Simulation summary

compound; symmetry; theory; remark; result
glaserite-type Tl2MoO4; P-3m1, No. 164; r2SCAN shifted to the HSE06 gap; -; "absorption threshold for vertical transitions at α = 1 μm⁻¹ 4.25 eV; calculated onset energy in excess of the band gap Eg 0.18 eV; absorption threshold for vertical transitions at α = 10 μm⁻¹ 4.25 eV; α at 589 nm (direct transitions only) 0.00 per μm; photovoltaic efficiency limit of a 0.5 μm film from direct optical transitions 0.0 %"
HoPSe2S2; P-1, No. 2; hybrid DFT (HSE06); 4f levels left out; calculated bandgap energy 2.59 eV
MgNi3Sn2; P6/mmm, No. 191; DFT (r2SCAN); -; "unscreened plasma frequency 4.43 eV; √⟨v_F²⟩ 4.38 ×10⁵ m/s; ρ·λ 12.6 ×10⁻¹⁶ Ω m²; lowest Drude plasma frequency 3.45 eV; maximum plasma energy ħω_p 5.91 eV; ρ × λ (best axis) 8.24 ×10⁻¹⁶ Ω m²"
La3PdGa3Ge2; P-62m, No. 189; DFT (r2SCAN); -; V/N 22.8 Å³/atom
Na2VO(SO4)2; P212121, No. 19; r2SCAN+U; -; "nearest-neighbour bond length d(S–O) 1.45 Å; nearest-neighbour bond length d(V–O) 1.60 Å; nearest-neighbour bond length d(Na–O) 2.32 Å"
Sr2InSi2; Cmmm, No. 65; DFT (r2SCAN); -; "reflectance at 450 nm 44 %; reflectance at 550 nm 36 %; reflectance at 633 nm 45 %; reflectance at 650 nm 47 %"
Sr2Bi; I4/mmm, No. 139; r2SCAN+rVV10; -; number of interstitial electrons per formula unit 0.32
KLiNbBr6; C2/c, No. 15; r2SCAN+rVV10; -; Curie-Weiss temperature θCW 5.7 K
SrV6O11; Cc, No. 9; hybrid DFT (HSE06); -; magnitude of the largest V magnetic moment within atomic spheres 1.47 μB
SrLaAuSeS2; Cmcm, No. 63; r2SCAN+rVV10; -; "normalized first moment of the occupied Se 4p projected density of states about the VBM -2.46 eV; 3p-projected electron count per S site in the occupied bands 4.9; normalized first moment of the occupied S 3p projected density of states about the VBM -2.28 eV"
Rb2NaIrH6; Fm-3m; r2SCAN shifted to the HSE06 gap; -; "refractive index extrapolated to infinite wavelength 1.84; optical dielectric constant 3.40; index of refraction at 589 nm 1.89; Abbe number Vd 25; absorption threshold for vertical transitions at α = 1 μm⁻¹ 4.66 eV; calculated onset energy in excess of the band gap Eg 1.09 eV"
K4P2S6; P21/c; r2SCAN+rVV10 shifted to the HSE06 gap; -; "absorption threshold for vertical transitions at α = 1 μm⁻¹ 4.27 eV; calculated onset energy in excess of the band gap Eg 0.16 eV; absorption threshold for vertical transitions at α = 10 μm⁻¹ 4.63 eV; α at 589 nm (direct transitions only) 0.00 per μm; photovoltaic efficiency limit of a 0.5 μm film from direct optical transitions 0.0 %"